Calculated properties

Within PBEsol, Sr3SnSe4 (Cmmm) is found to have a bulk modulus B0 of 48 GPa. Li3Ba2SrP3 (R32) was studied in GAM, where its bulk modulus B0 equals 34 GPa. ordered GaTe0.5Se0.5 (Pm) was studied in rVV10, where its bulk modulus B0 equals 28 GPa. Within r2SCAN, BaYAgS3 (Cmcm) is found to have a bulk modulus B0 of 55 GPa. Within PBEsol, MnHfN2 (P3m1) is found to have a bulk modulus B0 of 266 GPa. When ScAlO3 (orthorhombic perovskite, Pnma) is measured, the bulk modulus is 218 GPa (298 K). Within vdW-DF3-opt2, scandium orthoaluminate (R3c) is found to have a bulk modulus B0 of 186 GPa. Within PBEsol, HfTiAl6 (P4/mmm) is found to have a bulk modulus B0 of 111 GPa. Within PBEsol, Hf2ZnIn (P4/mmm) is found to have a bulk modulus B0 of 113 GPa. Within HSE03, SrRu2Si2 (I4/mmm) is found to have a bulk modulus B0 of 78 GPa. Within PBEsol, Ag2Al2SSe3 (C2) is found to have a bulk modulus B0 of 48 GPa. Within PBEsol+D3, RbInO2 (R-3m) is found to have a bulk modulus B0 of 96 GPa. Within SevenNet-0 (machine-learned potential), Co9Al2Ga (Immm) is found to have a bulk modulus B0 of 200 GPa. Within PBEsol, SrCu2P (I-4m2) is found to have a bulk modulus B0 of 75 GPa. BiInO3 (R3c) was studied in PET-OMAD-S (machine-learned potential), where its bulk modulus B0 equals 99 GPa. Within PET-OMAD-S (machine-learned potential), ordered KI0.5Br1.5 (C2/m) is found to have a bulk modulus B0 of 9 GPa. Within PET-OMat-S (machine-learned potential), CaMn2Sn2 (I4/mmm) is found to have a bulk modulus B0 of 38 GPa. In the lab, HfO2 (PbCl2 type, Pnma) shows a bulk modulus of 340 GPa. hafnium dioxide (C2/m) was studied in PET-OMAD-S (machine-learned potential), where its bulk modulus B0 equals 178 GPa. Within PET-OMAD-S (machine-learned potential), Ti2MoIr (Fm-3m) is found to have a bulk modulus B0 of 201 GPa. Within HSE06, ScNiRh2B2 (Cccm) is found to have a bulk modulus B0 of 234 GPa. ReAlPb (I4mm) was studied in PBEsol, where its bulk modulus B0 equals 140 GPa. Hf3TeSe5 (P31m) was studied in rVV10, where its bulk modulus B0 equals 33 GPa. Within MACE-MPA-0 (machine-learned potential), YScNi2Al4 (Amm2) is found to have a bulk modulus B0 of 88 GPa. Ru2CuAl3 (Cmmm) was studied in PBEsol, where its bulk modulus B0 equals 188 GPa. Within PBEsol, ordered InP0.875As0.125 (F-43m) is found to have a bulk modulus B0 of 65 GPa. Al2Cl2IBr3 (P1) was studied in HSE06+D3(BJ), where its bulk modulus B0 equals 21 GPa. Within EAM (force field), Pd6FeCoAg4 (I4/mmm) (remark: not the ground state) is found to have a bulk modulus B0 of 152 GPa. Within PBEsol, WPd3Cu2 (P4/mmm) is found to have a bulk modulus B0 of 211 GPa. BaCdSn (P6_3/mmc) was studied in PBEsol, where its bulk modulus B0 equals 34 GPa. Ba2SrRuO6 (R-3) was studied in MACE-MPA-0 (machine-learned potential) (remark: not the ground state), where its bulk modulus B0 equals 96 GPa. MgTaPt2 (P4/mmm) was studied in PBEsol, where its bulk modulus B0 equals 176 GPa. cobalt monoboride (Cmcm) was studied in PBEsol, where its bulk modulus B0 equals 323 GPa. Pd2AuIn (P4/mmm) was studied in PBEsol, where its bulk modulus B0 equals 167 GPa.